First-principles data

Task: estimate the GFN1-xTB (tight binding) result for rhombohedral Ga4InP2As3 in R3m (at 4 GPa).
Answer: volume per atom 22.4 Å³/atom

Q: What does Stillinger-Weber (force field) give for Cd4ZnSeTe4 in I-4m2 (-0.75% biaxial strain in the (001) plane)?
A: The wavenumber of the lowest-lying optical phonon at the Brillouin zone centre (negative if imaginary) is 40.51 cm⁻¹.